Simulation summary

When CH3CH2I* → CH2CH2I* + H* on EtCp-precovered Ru(0001) (1.9 EtCp/nm²) (1.59 nm² cell) is calculated with harmonic transition-state theory on r2SCAN+rVV10//rev-vdW-DF2 (remark: the same calculation in rev-vdW-DF2 missed its lab check on clean surfaces' barriers; any barrier to entering the layer is left out; the saddle is mainly another motion than the bond's breaking; may be too fast, as any rise to the separated fragments isn't counted; a reactant or product has no intact minimum; further bonds break past the saddle), the log10 of the reaction probability per collision from the gas (300 °C, if the layer doesn't block it) is 0.0.
When MoCl4* → MoCl3* + Cl* on Mo(110) precovered with 10.7 H/nm² (1.12 nm² cell) is calculated with harmonic transition-state theory on r2SCAN+rVV10//rev-vdW-DF2 (remark: the same calculation in rev-vdW-DF2 missed its lab check on clean surfaces' barriers; may be too fast, as any rise to the separated fragments isn't counted), the log10 of the reaction probability per collision from the gas (300 °C, if the layer doesn't block it) is 0.0.
We ran harmonic transition-state theory on RPBE//rev-vdW-DF2 on the reaction NH3* → NH2* + H* on Ir(111) precovered with 1.2 (EtCp) per nm² (1.61 nm² cell) (remark: any barrier to entering the layer is left out) and found that its log10 of the reaction probability per collision from the gas (300 °C, if the layer doesn't block it) is -9.0.
We ran harmonic transition-state theory on rev-vdW-DF2 on the reaction Rh(acac)(CO)2* → Rh(acac)(CO)* + CO* on Rh(111) precovered with 10.2 O per nm² (1.57 nm² cell, acac: acetylacetonate) (remark: this method missed its lab check on clean surfaces' barriers; any barrier to entering the layer is left out; DFT didn't follow the whole path; may be too fast, as any rise to the separated fragments isn't counted) and found that its log10 of the reaction probability per collision from the gas (300 °C, if the layer doesn't block it) is -0.1.
We ran harmonic transition-state theory on optB88-vdW//rev-vdW-DF2 on the reaction Cu(P(CH3)3)(acac)* → Cu(CH3C(O)CHC(CH2)O)(P(CH3)3)* + H* on Al-terminated θ-CuAl2(001) (acac: acetylacetonate) (remark: the same calculation in rev-vdW-DF2 missed its lab check on barriers; a reactant or product has no intact minimum) and found that its log10 of the reaction probability per collision from the gas (300 °C) is 0.0.
We ran harmonic transition-state theory on optB88-vdW//rev-vdW-DF2 on the surface dissociation step AlFI2* + * → AlI2* + F* on Al/Rh-terminated RhAl(110) (remark: the same calculation in rev-vdW-DF2 missed its lab check on barriers; only an estimate, as no saddle converged) and found that its log10 of the reaction probability per collision from the gas (300 °C) is 0.0.
When the reaction Mo(N(CH3)2)4* → Mo(CH3NCH2)(N(CH3)2)3* + H* on Si-terminated tetragonal MoSi2(112) precovered with 15.7 Si per nm² (1.65 nm² cell) is calculated with harmonic transition-state theory on r2SCAN+rVV10//rev-vdW-DF2 (remark: the same calculation in rev-vdW-DF2 missed its lab check on clean surfaces' barriers; the barrier may be too high, as the path starts above the reactants' lowest state; the layer rearranges into a lower form than its reference; the search may have missed a lower arrangement of the layer; the layer is metastable; may be too fast, as any rise to the separated fragments isn't counted), the log10 of the reaction probability per collision from the gas (300 °C) is 0.0.
When the reaction Si2Cl6* → 2 SiCl3* on Si-terminated NbSi2(10-12) precovered with 3.9 CH3O per nm² (1.53 nm² cell) is calculated with harmonic transition-state theory on RPBE//rev-vdW-DF2 (remark: the surface itself rearranges; the layer rearranges into a higher form than its reference, and a lower one may exist; only an estimate, as no saddle converged; may be too fast, as any rise to the separated fragments isn't counted), the log10 of the reaction probability per collision from the gas (300 °C, if the layer doesn't block it) is -27.9.
We ran harmonic transition-state theory on optB88-vdW//rev-vdW-DF2 on the surface dissociation step AlHI2* + * → AlI2* + H* on Al/Co-terminated CoAl(110) (remark: the same calculation in rev-vdW-DF2 missed its lab check on barriers; only an estimate, as no saddle converged) and found that its log10 of the reaction probability per collision from the gas (300 °C) is 0.0.
We ran harmonic transition-state theory on optB88-vdW//rev-vdW-DF2 on the surface reaction Al(CH3)3(a) → Al(CH3)2(a) + CH3(a) on Al-terminated RuAl(100) with Ru preadsorbed at 22.3 atoms nm⁻² (1.07 nm² cell) (remark: the same calculation in rev-vdW-DF2 missed its lab check on clean surfaces' barriers; the program warned about an electronic state; the layer is metastable; no saddle was found on the path; may be too fast, as any rise to the separated fragments isn't counted) and found that its log10 of the reaction probability per collision from the gas (300 °C) is 0.0.
We ran harmonic transition-state theory on RPBE//rev-vdW-DF2 on the surface dissociation step SiH2Cl2* + * → SiHCl2* + H* on Si/Ti-terminated Ti5Si3(0001) (remark: the saddle has no imaginary mode on a rigid slab; its magnetic state may differ from rev-vdW-DF2's; the program warned about an electronic state; it probably has a faster way to split) and found that its log10 of the reaction probability per collision from the gas (300 °C) is 0.0.
When the reaction Ni(tmeda)Cl2* → Ni(CH3N(CH2)CH2CH2N(CH3)CH3)Cl2* + H* on Ni/Si-terminated NiSi(111) precovered with 2.6 Si per nm² (1.54 nm² cell, tmeda: tetramethylethylenediamine) is calculated with harmonic transition-state theory on optB88-vdW//rev-vdW-DF2 (remark: the same calculation in rev-vdW-DF2 missed its lab check on clean surfaces' barriers; may be too fast, as any rise to the separated fragments isn't counted), the log10 of the reaction probability per collision from the gas (300 °C) is -2.3.